Computed values

When a (11-20)-oriented Ga3As2Sb surface [P3m1] (thickness t = 8.4 Å) is calculated with AM05, the CBM depth below vacuum is 3.72 eV.